Calculations on intermetallic TiCo8 (space group I4/mmm, #139) (ε_[001] = -1.6%, uniaxial) with GGA-PBEsol yield a strain averaged over the two transverse directions of 0.627 %. With GGA-PBEsol, we obtain for intermetallic MnFe6Co (space group P4/mmm, #123) (ε_[001] = +1.5%, uniaxial) a strain averaged over the two transverse directions of -0.545 %.